Calculated properties

## *SiBr3Cl → *SiBr3 + *Cl on t-WSi2(112) (tetragonal phase, Si-terminated)
r2SCAN+rVV10//rev-vdW-DF2 results
remark: not checked against measurements
ΔrE for separately adsorbed species: -1.74 eV

## bare W(110) surface, reaction [C5H14NSi]* + HfCp2Me2 → Me* + [C5H14NSi]Hf(C5H5)2Me* (HfCp2Me2 = bis(cyclopentadienyl)dimethylhafnium) at a full inhibitor layer of (dimethylamino)trimethylsilane (bound by SiMe3(NMe2) → SiC5H14N* + ½ H2; 2.0 per nm²), 1.48 nm² supercell
r2SCAN+rVV10 results
remark: not checked against measurements; other bonds change too
ΔEr for forming the adsorbed products from the non-interacting reactants: -0.03 eV

## the reaction Al(acac)(CH3)* → Al(acac)* + CH3* on Cu(111), acac: acetylacetonate
r2SCAN+rVV10//rev-vdW-DF2 results
remark: this method puts whole depositions too far uphill
ΔrE for separately adsorbed species: 0.70 eV

## NBN* → BN* + N* on Ru(0001)
optB88-vdW//rev-vdW-DF2 results
remark: not checked against measurements
ΔrE for separately adsorbed species: -0.39 eV

## amorphous SiO2 surface with an OH density of 4.1 nm⁻², reaction [C2H3O2]* + MoOCl4 → Cl* + [C2H3O2]MoOCl3 at a full inhibitor layer of acetic acid (bound by AcOH + OH* → C2H3O2* + H2O; 3.4 per nm²), less one molecule per cell,, 1.45 nm² supercell
HSE06-D3(BJ)//r2SCAN+rVV10 results
remark: not checked against measurements; one patch of a glass that a learned potential made; the slab has a lower form
ΔEr for forming the adsorbed products from the non-interacting reactants: -0.69 eV
overall reaction energy, separated reactants to separated products: 0.25 eV

## bare Mo(110) surface, reaction benzotriazole → C6H4N3* + H* (by N-H scission), 1.12 nm² supercell
r2SCAN+rVV10 results
remark: not checked against measurements
energy change from isolated reactants to adsorbed products, surface annealed: -4.82 eV

## amorphous Si3N4 with 4.3 NH2 and 4.3 NH per nm², reaction [C4H8O]* + Mo(CO)6 → [C4H8O]Mo(CO)5* + CO at a full inhibitor layer of butanal (bound by butanal → C4H8O*; 0.9 per nm²), 1.16 nm² cell
rev-vdW-DF2//r2SCAN+rVV10 results
remark: not checked against measurements; its edge-sharing tetrahedra may be unusually reactive; one patch of a glass that a learned potential made; the separated products may be too high; the slab has a lower form
overall reaction energy, separated reactants to separated products: 1.59 eV

## CO2* → CO* + O* on Si-terminated tetragonal MoSi2(112) with 12.1 O/nm² preadsorbed, surface cell area 1.24 nm²
RPBE//rev-vdW-DF2 results
remark: not checked against measurements; the surface itself rearranges; the layer rearranges into a higher form than its reference, and a lower one may exist; the layer has a lower arrangement that the search missed; may include a further rebuilding of the surface
ΔrE for separately adsorbed species: -0.06 eV

## amorphous Al2O3 with 7.2 OH per nm², reaction Mo(MeCp)(CO)2(NO) → Mo(MeCp)(CO)(NO)* + CO (Mo(MeCp)(CO)2(NO) = dicarbonyl(methylcyclopentadienyl)(nitrosyl)molybdenum), 1.11 nm² cell
optB88-vdW//r2SCAN+rVV10 results
remark: not checked against measurements; one patch of a glass that a learned potential made; the slab has a lower form
ΔEr for forming the adsorbed products from the non-interacting reactants: -0.34 eV
overall reaction energy, separated reactants to separated products: -0.09 eV
product desorption energy: 0.25 eV

## (111) surface of iridium carrying 3.9 O per nm² on the terrace, etch step *IrO2 + *O → IrO3(g) (the Ir is an adatom, and takes O from the terrace), 1.02 nm² surface cell
r2SCAN+rVV10 results
remark: not checked against measurements
reaction energy with the adsorbed products as the final state: 0.93 eV

## Si(001)-(2×1) with no spectator adsorbates around the reaction site, reaction SiH2* → Si* + H2(g) (elimination from an adsorbed fragment; the group's H leaves with one of its own H atoms) bridging neighbouring atoms of two dimers in one row (Si and Si), 2.36 nm² surface cell
RPBE//r2SCAN+rVV10 results
remark: not checked against measurements; the reference surface relaxed to a lower form
reaction energy including product desorption: 1.02 eV
ΔE(ads. products), pre-desorption reaction energy: 1.02 eV
E_des of the gaseous product: 0.00 eV

## otherwise H-saturated Si(110), reaction Cl* + H* → HCl(g) (recombinative desorption) at two bonded surface atoms (Si-Cl and Ge-H), 1.25 nm² surface cell
r2SCAN+rVV10 results
remark: not checked against measurements
reaction energy including product desorption: 2.69 eV
ΔE(ads. products), pre-desorption reaction energy: 2.40 eV
E_des of the gaseous product: 0.29 eV